DFT results

Compound & Symmetry & Method & DOS within ~0.4 eV of E_F [states/eV per atom] \\
\hline
NbPt7 & P-1 & HSE06 & 0.551 \\